Relaxed structures from a DFT study of an As vacancy near the interface of Al2O3 on Ga-terminated GaAs(001)

They can include metastable forms and reference structures, such as a clean host or a free molecule. Learned potentials proposed many of the starting structures, and made any amorphous part.

A periodic cell (Al56As47Ga56H2O95, charge -2, net moment 1 μB), relaxed in r2SCAN:
256
Lattice="11.3358 0 0 0 11.3358 0 -0.0466 0.1965 31.2178" pbc="T T T"
O 1.717 4.085 0.249
Ga 8.664 8.711 0.156
Ga 2.582 8.835 0.223
Ga 8.163 2.758 0.266
Ga 5.796 5.522 0.326
Ga 0.134 11.264 0.308
Ga 5.266 0.485 0.479
Ga 2.861 2.911 0.977
As 9.819 4.303 1.374
As 1.266 7.164 1.463
As 7.07 7.276 1.485
As 4.107 10.066 1.694
As 9.897 10.066 1.732
As 1.339 1.336 1.908
As 6.962 1.466 1.87
As 4.367 4.45 1.946
Ga 8.463 5.744 2.917
Ga 11.218 2.967 2.986
Ga 2.693 5.849 3.035
Ga 11.298 8.537 3.048
Ga 5.612 8.613 2.999
Ga 8.446 0.047 3.193
Ga 5.696 2.971 3.329
Ga 2.783 11.347 3.293
As 1.326 4.349 4.436
As 9.853 7.124 4.437
As 4.166 7.231 4.45
As 9.844 1.563 4.496
As 6.999 9.958 4.523
As 4.198 1.508 4.604
As 7.135 4.435 4.561
As 1.324 9.922 4.577
Ga 11.251 0.093 5.912
Ga 2.727 2.942 5.936
Ga 11.266 5.739 5.904
Ga 5.592 5.807 5.894
Ga 8.445 8.534 5.909
Ga 5.618 0.073 5.982
Ga 8.472 2.947 5.975
Ga 2.789 8.572 5.976
As 1.325 1.496 7.342
As 7.039 1.513 7.349
As 4.185 4.364 7.301
As 1.352 7.146 7.336
As 9.846 9.991 7.31
As 9.883 4.34 7.374
As 7.011 7.172 7.352
As 4.19 9.999 7.377
Ga 5.585 2.93 8.745
Ga 2.743 0.071 8.78
Ga 8.449 0.074 8.764
Ga 11.246 2.885 8.804
Ga 8.427 5.738 8.778
Ga 2.778 5.751 8.759
Ga 5.629 8.608 8.803
Ga 11.279 8.586 8.757
As 4.182 1.491 10.14
As 1.363 4.318 10.141
As 9.831 1.463 10.216
As 7.013 4.308 10.178
As 4.18 7.184 10.169
As 9.85 7.175 10.154
As 1.328 9.997 10.208
As 7.055 10.02 10.192
Ga 11.279 5.742 11.547
Ga 5.666 0.162 11.607
Ga 2.74 2.872 11.554
Ga 5.61 5.769 11.573
Ga 2.778 8.591 11.638
Ga 8.535 8.65 11.638
Ga 8.324 2.805 11.665
Ga 11.183 11.334 11.697
As 4.152 4.313 12.904
As 9.872 4.278 12.905
As 7.023 7.225 12.94
As 1.327 1.496 12.997
As 1.337 7.121 13.003
As 4.26 10.033 12.965
As 7.06 1.36 13.184
As 9.734 10.074 13.201
Ga 8.485 5.763 14.227
Ga 5.544 2.905 14.33
Ga 2.844 0.123 14.362
Ga 11.207 2.891 14.449
Ga 2.731 5.62 14.382
Ga 11.303 8.635 14.419
Ga 5.709 8.688 14.47
As 9.769 1.271 15.633
As 7.02 4.418 15.608
As 4.193 7.069 15.623
As 9.883 7.069 15.762
As 1.602 9.942 15.771
As 4.019 1.695 15.861
As 1.297 4.314 15.923
Ga 6.957 9.843 16.281
Ga 8.633 3.051 16.705
Ga 0.189 0.209 16.946
Ga 5.749 5.913 17.066
Ga 5.591 0.391 17.181
Ga 0.14 6.035 17.333
Ga 2.865 8.24 17.265
Ga 8.463 8.196 17.442
Ga 2.343 2.719 17.55
O 6.726 7.352 17.89
O 1.103 7.623 17.861
H 5.043 5.02 18.149
O 1.279 1.268 18.175
O 6.147 1.784 18.398
O 8.607 3.563 18.441
O 11.083 10.49 18.417
O 4.183 8.333 18.607
O 4.519 11.036 18.608
O 9.764 7.986 18.84
O 11.2 5.04 18.891
Al 0.259 8.85 18.893
O 2.8 3.811 19.013
O 1.959 9.914 19.39
Al 7.396 2.448 19.531
Al 5.982 7.713 19.548
Al 1.004 11.413 19.569
Al 9.938 3.848 19.709
Al 3.705 9.682 19.707
Al 5.309 0.726 19.796
Al 4.374 3.78 20.077
Al 1.318 4.723 20.068
O 6.308 3.837 20.161
O 0.276 3.133 20.343
O 1.913 6.517 20.295
O 7.561 6.966 20.271
O 6.952 0.613 20.382
O 9.007 2.33 20.369
O 5.198 6.289 20.393
Al 9.105 7.713 20.499
O 6.155 9.244 20.498
O 4.382 2.067 20.61
O 0.047 8.598 20.68
Al 7.103 5.349 20.799
O 10.883 11.347 20.791
O 9.005 4.907 20.867
O 1.86 0.926 21.023
Al 3.556 6.664 20.98
O 3.728 8.444 21.134
O 8.818 9.361 21.1
O 4.302 10.886 21.079
O 3.299 4.656 21.24
Al 7.378 10.442 21.228
Al 9.694 1.163 21.379
Al 0.626 7.047 21.45
Al 10.448 9.842 21.606
Al 3.483 0.992 21.683
Al 0.899 2.238 21.704
O 0.33 5.254 21.653
O 9.956 7.119 22.056
Al 4.996 9.312 22.117
O 8.618 0.207 22.289
Al 9.98 5.262 22.378
O 10.75 1.875 22.64
O 6.8 5.292 22.559
O 2.078 2.894 22.837
O 3.541 6.536 22.894
O 6.472 10.336 22.857
Al 3.004 4.529 23.004
O 5.996 7.909 23.021
O 1.073 7.667 23.061
O 6.689 2.146 23.242
O 9.021 3.88 23.341
Al 5.393 6.222 23.294
O 10.77 9.719 23.348
O 3.983 0.863 23.383
Al 7.231 3.839 23.489
O 4.657 4.377 23.601
O 3.704 9.436 23.562
Al 7.654 0.369 23.759
Al 10.663 7.62 23.829
Al 2.689 7.919 23.758
Al 9.842 2.487 24.025
O 10.645 5.826 24.03
Al 7.08 8.922 24.051
Al 5.318 1.662 24.212
O 1.495 0.749 24.26
Al 3.071 10.925 24.419
Al 0.383 10.73 24.477
Al 1.546 2.65 24.599
O 2.074 4.511 24.584
O 8.211 10.215 24.609
O 8.799 7.83 24.675
O 8.754 1.423 24.859
O 11.162 3.116 24.987
O 1.758 9.765 25.044
O 5.283 6.305 25.061
O 6.396 0.547 25.195
O 6.806 4.221 25.157
Al 4.992 4.476 25.378
Al 10.885 4.834 25.412
O 4.652 2.667 25.478
O 2.37 7.235 25.477
Al 9.483 9.405 25.481
O 11.034 8.185 25.582
O 6.084 8.982 25.61
O 10.598 10.812 25.823
O 3.974 11.421 25.908
Al 2.27 5.514 26.029
Al 1.351 8.504 26.212
O 9.398 5.145 26.346
Al 5.846 7.356 26.317
Al 5.631 10.558 26.34
Al 7.776 1.188 26.411
O 2.028 2.339 26.37
Al 8.969 7.127 26.485
Al 3.696 1.749 26.576
Al 7.598 4.596 26.695
O 3.777 4.892 26.667
O 0.642 5.273 26.752
O 7.34 6.53 26.791
O 7.926 2.813 27.056
O 8.883 8.938 27.09
Al 10.53 11.109 27.549
O 6.667 0.186 27.601
O 4.627 7.256 27.589
O 9.065 0.703 27.812
Al 0.866 2.323 27.758
O 6.08 4.553 27.82
O 2.087 9.036 27.758
O 4.821 9.869 27.828
O 0.697 0.579 28.013
O 10.681 3.183 27.994
O 9.937 6.938 27.996
Al 10.408 5.201 28.1
O 4.352 1.707 28.193
Al 4.539 5.559 28.27
Al 9.021 2.681 28.439
Al 3.751 8.564 28.379
O 11.005 9.728 28.515
Al 4.845 11.347 28.746
O 8.663 4.536 28.791
Al 9.656 8.57 28.753
Al 1.425 10.378 28.905
O 1.863 2.86 29.111
O 3.088 5.376 29.166
Al 7.699 11.477 29.204
Al 6.984 4.891 29.303
O 3.028 11.318 29.276
Al 3.144 1.744 29.515
O 0.125 5.38 29.574
O 5.727 6.082 29.736
O 8.419 9.858 29.706
Al 1.729 4.592 29.794
O 8.289 1.865 29.883
O 3.53 8.495 30.061
O 6.012 11.473 30.071
H 10.776 0.966 30.392
O 9.788 7.744 30.464
O 1.184 10.159 30.692
O 6.895 4.232 30.928
O 3.944 1.99 31.042
Ga 10.865 6.278 31.132

A periodic cell (Al56As47Ga56H2O95, charge -4, net moment 1 μB), relaxed in r2SCAN:
256
Lattice="11.3358 0 0 0 11.3358 0 -0.0466 0.1965 31.2178" pbc="T T T"
Ga 8.634 8.742 0.12
O 1.729 4.068 0.233
Ga 2.561 8.815 0.243
Ga 8.183 2.761 0.285
Ga 0.134 11.252 0.332
Ga 5.816 5.512 0.351
Ga 5.255 0.487 0.493
Ga 2.857 2.908 0.999
As 9.856 4.285 1.379
As 1.261 7.127 1.474
As 7.085 7.276 1.494
As 9.891 10.045 1.739
As 4.106 10.054 1.698
As 1.357 1.311 1.928
As 6.967 1.451 1.874
As 4.376 4.437 1.966
Ga 8.479 5.714 2.909
Ga 11.201 2.912 3.006
Ga 5.604 8.588 3.007
Ga 2.716 5.858 3.062
Ga 11.314 8.519 3.051
Ga 8.455 0.033 3.209
Ga 5.706 2.955 3.344
Ga 2.798 11.326 3.31
As 1.333 4.323 4.437
As 9.861 7.106 4.444
As 9.85 1.521 4.548
As 4.188 7.214 4.5
As 7.001 9.939 4.531
As 4.207 1.494 4.625
As 7.149 4.417 4.581
As 1.333 9.904 4.599
Ga 11.277 5.715 5.91
Ga 5.614 5.787 5.929
Ga 8.452 8.515 5.922
Ga 5.629 0.055 6.002
Ga 11.257 0.056 5.951
Ga 2.727 2.932 5.955
Ga 8.473 2.923 6.001
Ga 2.794 8.553 6.003
As 4.194 4.344 7.326
As 9.853 9.958 7.346
As 1.331 1.475 7.367
As 7.042 1.494 7.381
As 9.89 4.322 7.39
As 1.353 7.125 7.358
As 7.03 7.154 7.384
As 4.198 9.984 7.401
Ga 2.753 0.057 8.806
Ga 5.585 2.91 8.777
Ga 11.249 2.866 8.826
Ga 2.784 5.733 8.78
Ga 8.446 5.721 8.807
Ga 5.645 8.599 8.828
Ga 11.283 8.554 8.793
Ga 8.455 11.386 8.792
As 9.832 1.446 10.243
As 4.188 1.469 10.175
As 1.365 4.301 10.161
As 7.02 4.294 10.202
As 4.188 7.175 10.188
As 9.855 7.152 10.196
As 1.339 9.979 10.232
As 7.064 10.006 10.231
Ga 5.677 0.153 11.648
Ga 2.745 2.861 11.574
Ga 11.29 5.722 11.573
Ga 5.622 5.769 11.595
Ga 8.311 2.78 11.697
Ga 2.793 8.579 11.668
Ga 8.553 8.641 11.678
Ga 11.189 11.31 11.722
As 4.155 4.311 12.914
As 9.868 4.262 12.922
As 1.332 1.483 13.017
As 1.348 7.104 13.024
As 7.026 7.224 12.977
As 4.275 10.018 13.007
As 7.07 1.335 13.234
As 9.74 10.073 13.237
Ga 8.491 5.754 14.247
Ga 5.532 2.884 14.312
Ga 2.854 0.121 14.388
Ga 2.737 5.606 14.387
Ga 11.296 8.611 14.405
Ga 11.212 2.888 14.46
Ga 5.739 8.696 14.537
As 9.766 1.26 15.637
As 7.003 4.399 15.605
As 4.195 7.052 15.643
As 9.857 7.075 15.778
As 1.598 9.925 15.772
As 4.015 1.696 15.889
As 1.294 4.314 15.938
Ga 6.956 9.879 16.377
Ga 8.621 3.042 16.692
Ga 0.192 0.201 16.936
Ga 5.741 5.878 17.081
Ga 5.58 0.391 17.166
Ga 0.117 6.031 17.287
Ga 2.86 8.232 17.267
Ga 8.45 8.234 17.414
Ga 2.338 2.722 17.534
O 6.719 7.305 17.894
O 1.1 7.609 17.866
O 1.269 1.268 18.173
H 5.016 4.971 18.162
O 6.113 1.808 18.412
O 8.583 3.56 18.433
O 11.082 10.486 18.414
O 4.191 8.337 18.616
O 4.494 11.044 18.619
O 9.773 7.993 18.829
O 11.164 5.045 18.867
Al 0.23 8.835 18.87
O 2.758 3.807 19.044
O 1.959 9.916 19.395
Al 7.378 2.469 19.524
Al 5.984 7.734 19.521
Al 1.004 11.41 19.553
Al 9.905 3.862 19.696
Al 3.701 9.688 19.705
Al 5.303 0.739 19.779
Al 1.267 4.726 20.014
Al 4.373 3.772 20.057
O 6.299 3.851 20.168
O 0.245 3.137 20.33
O 1.932 6.489 20.292
O 7.565 6.999 20.274
O 6.943 0.616 20.376
O 8.983 2.347 20.375
O 5.233 6.315 20.392
Al 9.11 7.729 20.481
O 6.149 9.255 20.497
O 4.376 2.066 20.611
O 0.056 8.599 20.669
Al 7.057 5.391 20.789
O 10.879 11.359 20.779
O 8.985 4.928 20.854
O 1.854 0.933 21.018
Al 3.58 6.645 20.976
O 3.721 8.434 21.142
O 8.823 9.38 21.085
O 4.291 10.88 21.095
Al 7.375 10.45 21.216
O 3.4 4.678 21.26
Al 9.689 1.174 21.364
Al 0.644 7.051 21.43
O 0.31 5.267 21.621
Al 10.457 9.849 21.584
Al 3.478 0.994 21.679
Al 0.895 2.253 21.682
O 9.951 7.141 22.049
Al 4.991 9.321 22.106
O 8.613 0.224 22.28
Al 9.965 5.283 22.354
O 10.749 1.885 22.626
O 6.793 5.317 22.56
O 2.078 2.916 22.813
O 3.554 6.539 22.906
O 6.472 10.347 22.851
Al 3.038 4.534 23
O 1.081 7.674 23.044
O 5.989 7.925 23.03
O 6.685 2.169 23.239
O 9.017 3.899 23.327
Al 5.397 6.237 23.313
O 10.777 9.733 23.328
O 3.98 0.889 23.385
Al 7.225 3.864 23.486
O 4.675 4.379 23.636
O 3.702 9.451 23.563
Al 7.648 0.384 23.745
Al 2.695 7.928 23.742
Al 10.665 7.635 23.803
Al 9.837 2.503 24.003
O 10.648 5.841 24.005
Al 7.074 8.943 24.049
O 1.495 0.767 24.242
Al 5.317 1.689 24.212
Al 3.072 10.942 24.416
Al 0.383 10.748 24.459
Al 1.547 2.667 24.577
O 2.084 4.521 24.568
O 8.213 10.232 24.596
O 8.797 7.845 24.658
O 8.752 1.441 24.842
O 11.163 3.131 24.961
O 1.755 9.79 25.042
O 5.289 6.324 25.077
O 6.393 0.56 25.18
O 6.825 4.251 25.159
Al 5.014 4.491 25.41
Al 10.883 4.848 25.384
O 4.674 2.679 25.503
O 2.368 7.253 25.464
Al 9.486 9.421 25.462
O 11.035 8.206 25.555
O 6.085 9.004 25.615
O 10.596 10.832 25.802
O 3.97 11.437 25.905
Al 2.272 5.529 26.013
Al 1.348 8.521 26.201
O 2.026 2.354 26.35
O 9.401 5.164 26.316
Al 5.854 7.378 26.328
Al 5.631 10.583 26.345
Al 7.777 1.202 26.396
Al 8.973 7.142 26.461
Al 3.692 1.763 26.578
Al 7.613 4.615 26.708
O 3.77 4.911 26.666
O 0.641 5.286 26.719
O 7.348 6.552 26.795
O 7.913 2.826 27.039
O 8.876 8.954 27.063
Al 10.531 11.137 27.528
O 6.673 0.207 27.583
O 4.632 7.277 27.597
Al 0.862 2.342 27.741
O 2.083 9.047 27.749
O 9.072 0.739 27.779
O 6.065 4.574 27.803
O 4.811 9.89 27.828
O 0.696 0.599 27.998
O 10.672 3.196 27.96
O 9.961 6.961 27.952
Al 10.415 5.22 28.067
O 4.333 1.712 28.199
Al 4.527 5.58 28.278
Al 9.016 2.69 28.416
Al 3.742 8.579 28.381
O 11.001 9.748 28.482
O 8.638 4.559 28.732
Al 9.644 8.597 28.72
Al 4.807 11.354 28.765
Al 1.409 10.383 28.909
O 1.859 2.88 29.088
O 3.056 5.415 29.143
Al 7.678 11.514 29.197
Al 6.968 4.889 29.299
O 3.002 11.333 29.279
Al 3.124 1.76 29.524
O 0.117 5.373 29.535
O 5.701 6.061 29.748
O 8.406 9.917 29.673
Al 1.717 4.608 29.788
O 8.28 1.886 29.861
O 3.517 8.524 30.059
O 5.994 11.494 30.063
H 10.79 0.963 30.408
O 9.734 7.793 30.393
O 1.168 10.142 30.688
O 6.911 4.228 30.921
O 3.939 1.998 31.041
Ga 10.806 6.311 31.085

A periodic cell (Al56As47Ga56H2O95, net moment 1 μB), relaxed in r2SCAN:
256
Lattice="11.3358 0 0 0 11.3358 0 -0.0466 0.1965 31.2178" pbc="T T T"
O 1.772 4.126 0.246
Ga 8.678 8.707 0.188
Ga 8.171 2.758 0.302
Ga 2.583 8.84 0.262
Ga 0.14 11.28 0.334
Ga 5.796 5.53 0.364
Ga 5.273 0.494 0.509
Ga 2.88 2.928 0.986
As 9.818 4.316 1.419
As 1.265 7.178 1.504
As 7.066 7.296 1.515
As 4.102 10.088 1.729
As 9.897 10.09 1.756
As 1.344 1.371 1.925
As 6.959 1.484 1.908
As 4.367 4.468 1.986
Ga 11.228 2.996 3.025
Ga 8.459 5.773 2.954
Ga 5.612 8.644 3.035
Ga 2.697 5.876 3.076
Ga 11.297 8.57 3.08
Ga 8.455 0.074 3.226
Ga 2.782 0.051 3.322
Ga 5.701 3.001 3.367
As 9.844 1.602 4.537
As 1.323 4.389 4.483
As 9.845 7.168 4.475
As 4.162 7.272 4.494
As 4.195 1.551 4.643
As 7.127 4.476 4.605
As 1.314 9.971 4.612
As 6.998 10.001 4.559
Ga 11.262 5.794 5.938
Ga 5.587 5.856 5.94
Ga 8.438 8.584 5.946
Ga 5.625 0.127 6.013
Ga 11.254 0.146 5.955
Ga 2.732 2.995 5.976
Ga 8.473 2.999 6.012
Ga 2.778 8.627 6.009
As 1.329 1.558 7.393
As 7.027 1.582 7.399
As 4.167 4.432 7.36
As 9.872 4.407 7.416
As 1.337 7.209 7.383
As 7.003 7.231 7.403
As 9.836 10.05 7.355
As 4.186 10.064 7.406
Ga 8.442 0.14 8.791
Ga 2.774 0.155 8.815
Ga 5.582 3.017 8.794
Ga 11.254 2.971 8.83
Ga 2.752 5.822 8.815
Ga 8.43 5.813 8.824
Ga 5.59 8.658 8.83
Ga 11.267 8.656 8.799
As 9.833 1.546 10.235
As 4.167 1.608 10.218
As 1.324 4.413 10.216
As 6.99 4.422 10.242
As 9.847 7.246 10.232
As 4.148 7.26 10.245
As 1.37 10.059 10.23
As 7.007 10.095 10.21
Ga 11.297 0.147 11.634
Ga 5.632 0.22 11.624
Ga 8.377 2.948 11.646
Ga 2.729 3.02 11.634
Ga 8.429 8.698 11.625
Ga 11.275 5.833 11.668
Ga 5.555 5.856 11.663
Ga 2.743 8.648 11.728
As 4.123 4.439 13.048
As 9.804 4.399 13.002
As 9.882 10.058 13.013
As 4.208 10.155 13.038
As 1.328 1.616 13.06
As 6.986 1.578 13.125
As 7.038 7.253 13.065
As 1.354 7.183 13.184
Ga 2.852 0.282 14.443
Ga 5.518 3.075 14.491
Ga 11.219 3.056 14.462
Ga 8.318 5.674 14.463
Ga 11.099 8.53 14.499
Ga 8.444 11.397 14.458
Ga 2.773 5.725 14.647
As 5.689 8.677 14.618
As 1.326 10.106 15.622
As 9.757 1.65 15.807
H 3.682 6.535 15.801
As 6.637 4.689 15.894
As 9.662 7.061 15.941
As 4.059 1.716 16.004
As 1.284 4.344 16.02
Ga 7.22 10.102 16.025
Ga 5.03 7.585 16.791
Ga 8.02 3.04 16.887
Ga 0.042 0.307 16.991
Ga 5.804 0.371 17.072
Ga 0.015 5.976 17.336
Ga 8.041 8.302 17.457
Ga 2.365 2.727 17.582
Ga 2.085 8.972 17.573
O 6.871 1.814 17.911
O 0.695 7.739 17.928
O 3.838 8.504 17.959
O 1.217 1.254 18.201
O 6.355 7.532 18.155
O 11.082 10.436 18.439
O 8.669 3.678 18.493
O 4.79 11.087 18.593
Al 10.909 8.736 18.86
O 2.914 3.853 18.986
O 11.236 5.053 18.956
O 9.28 8.049 18.975
O 2.205 10.021 19.223
Al 3.946 9.69 19.441
Al 7.57 2.36 19.476
Al 1.025 11.346 19.563
Al 10.037 3.801 19.668
Al 5.92 7.538 19.897
Al 5.288 0.646 19.981
O 6.402 3.664 20.125
Al 4.424 3.916 20.131
Al 1.384 4.698 20.114
O 9.189 2.199 20.241
O 4.961 5.848 20.191
O 6.976 0.675 20.3
O 0.38 3.112 20.349
O 1.885 6.554 20.265
O 7.41 6.763 20.5
O 6.324 9.268 20.514
O 4.391 2.066 20.614
O 4.207 8.229 20.647
O -0.021 8.565 20.605
Al 8.872 7.681 20.695
O 10.917 11.248 20.823
O 9.09 4.76 20.931
Al 7.296 5.041 20.85
Al 3.493 6.527 20.947
O 1.866 0.851 21.02
O 4.308 10.825 21.039
O 3.072 4.574 21.279
O 8.811 9.331 21.315
Al 7.439 10.505 21.263
Al 9.772 1.114 21.388
Al 0.57 7.014 21.405
Al 3.466 0.979 21.697
Al 0.939 2.195 21.708
O 0.363 5.226 21.687
Al 10.49 9.764 21.664
O 9.926 7.045 22.07
Al 5.089 9.293 22.061
O 8.584 0.282 22.276
Al 10.041 5.181 22.43
O 10.793 1.846 22.646
O 6.774 5.146 22.555
O 3.583 6.636 22.786
O 2.123 2.747 22.889
O 6.473 10.345 22.861
Al 2.92 4.41 23.039
O 1.049 7.641 23.008
O 6.052 7.865 22.956
O 4.03 0.769 23.35
O 6.682 2.091 23.285
Al 5.386 6.176 23.284
O 3.68 9.374 23.346
O 9.039 3.815 23.39
O 10.804 9.68 23.383
Al 7.254 3.761 23.561
O 4.583 4.411 23.582
Al 7.673 0.345 23.798
Al 2.645 7.901 23.761
Al 10.668 7.551 23.868
Al 7.113 8.881 24.045
Al 9.867 2.415 24.051
O 10.676 5.762 24.061
O 1.541 0.65 24.297
Al 5.324 1.561 24.251
Al 3.117 10.845 24.364
Al 0.44 10.634 24.521
O 2.03 4.436 24.603
O 8.258 10.163 24.57
Al 1.546 2.55 24.654
O 8.83 7.778 24.686
O 8.777 1.366 24.889
O 11.169 3.042 25.023
O 5.288 6.289 25.035
O 1.847 9.619 24.969
O 6.431 0.494 25.233
O 6.774 4.177 25.191
O 4.598 2.621 25.43
Al 4.969 4.442 25.359
Al 10.878 4.766 25.455
O 2.369 7.152 25.453
Al 9.51 9.363 25.499
O 11.071 8.15 25.586
O 6.088 8.947 25.583
O 10.65 10.752 25.854
O 4.009 11.358 25.858
Al 2.26 5.446 26.057
Al 1.385 8.43 26.228
Al 5.842 7.322 26.311
O 2.027 2.272 26.403
O 9.384 5.109 26.36
Al 5.662 10.511 26.375
Al 7.803 1.141 26.461
Al 8.955 7.084 26.515
Al 3.698 1.68 26.574
Al 7.582 4.556 26.738
O 3.789 4.849 26.65
O 0.637 5.226 26.777
O 7.324 6.494 26.793
O 7.927 2.776 27.073
O 8.888 8.902 27.094
O 4.626 7.231 27.58
Al 10.548 11.072 27.583
O 6.696 11.469 27.628
O 9.088 0.677 27.829
Al 0.864 2.291 27.805
O 2.101 9.011 27.751
O 4.825 9.836 27.84
O 6.068 4.52 27.852
O 10.678 3.158 28.024
O 9.923 6.906 28.017
O 0.706 0.546 28.05
Al 10.388 5.17 28.144
O 4.361 1.649 28.183
Al 4.53 5.537 28.273
Al 3.753 8.526 28.399
Al 9.018 2.654 28.468
O 11.018 9.684 28.538
O 8.639 4.511 28.795
Al 9.658 8.541 28.784
Al 4.84 11.298 28.79
Al 1.434 10.345 28.941
O 1.883 2.853 29.126
O 3.016 5.425 29.072
Al 7.701 11.451 29.247
Al 6.963 4.869 29.338
O 3.035 11.296 29.303
Al 3.16 1.728 29.525
O 0.101 5.356 29.608
O 8.429 9.835 29.724
Al 1.724 4.6 29.789
O 5.682 6.044 29.76
O 8.284 1.846 29.909
O 3.511 8.507 30.076
O 6.015 11.449 30.102
H 10.789 0.976 30.407
O 9.79 7.728 30.492
O 1.183 10.159 30.726
O 3.963 1.999 31.045
O 6.91 4.244 30.971
Ga 10.87 6.269 31.174
